At the vdW-DF3-opt2 level, Na2AuBr (Fm-3m) shows a calculated minimum direct energy gap of 1.159 eV. According to HISS, AgBa2TlI6 (R3) has a calculated VBM–CBM gap of 3.88 eV. At the hybrid DFT (HSE06) level, intermetallic FeRh2In (P4/mmm, #123) (-4.5% uniaxial deformation along [100]) shows a calculated VBM–CBM gap of 0.00 eV. At the TM level, Cd4 S1 Se2 Te1 (Pm, #6) shows a hole effective mass (harmonic mean over directions) of 0.233 m₀ and an alloy formation enthalpy from the Pm parent compounds Cd4Se3Te and Cd4S3Te of 4.407 meV atom⁻¹. At the hybrid DFT (HSE06) level, As3 In4 N1 (R3m, #160) (under biaxial strain of -0.8% in the (0001) plane) shows a calculated VBM–CBM gap of 0.00 eV. According to hybrid DFT (HSE06), rammelsbergite (NiAs2) (Pnnm) has an electronic density of states near the Fermi level (within about 0.2 eV) of 0.270 states/eV per atom. At the DFT (PBEsol) level, InGaNAs (R3m) (-2% biaxial strain in the (0001) plane) (remark: without LO-TO splitting) shows a top zone-centre optical mode of 555 cm-1. At the DFT (r2SCAN) level, intermetallic VIr (I4_1/amd, #141) shows a ΔE_f of -0.50 eV per atom.